Simulation summary

formula & system & method & remark & result \\
\hline
thermal ALD of CoSi2 on Si-terminated CoSi2(111) from CoCp(CO)2, then Si2H6 & doses: 10 Pa for 2 s then 100 Pa for 10 s, with 5 s purges & a mean-field microkinetic model on optB88-vdW//rev-vdW-DF2 (worse than guessing on published processes) & this model missed its lab check; growth from the precursor alone may be false; the model has no sink for the precursor's carbon, so any that stays limits growth; no growth of CoSi2, with solid C favoured; that may be false, as this functional puts deposition too far uphill & net Co deposition per ALD cycle at 300 °C 0.00 atoms/nm²; net Si deposition per ALD cycle at 300 °C 0.00 atoms/nm²; net Co deposition per ALD cycle at 400 °C 0.047 atoms/nm²; net Si deposition per ALD cycle at 400 °C 0.094 atoms/nm² \\
thermal ALD of CoSi on Co/Si-terminated CoSi(100) using CoCl2(tmeda) followed by SiH2Cl2 & doses: 10 Pa for 2 s then 100 Pa for 10 s, with 5 s purges, tmeda: tetramethylethylenediamine & a mean-field microkinetic model on rev-vdW-DF2 (worse than guessing on published processes) & this model missed its lab check; growth from the precursor alone may be false; the precursor already loosens a ligand as it lands; the model has no sink for the precursor's carbon, so any that stays limits growth; some by-products' volatility is assumed; unlimited, CVD-like growth from an endless supply of gas, off the film's composition, with solid C favoured; the amount may depend on the film's assumed reach & net Co deposition per ALD cycle at 400 °C 44 atoms/nm²; net Si deposition per ALD cycle at 400 °C 88 atoms/nm² \\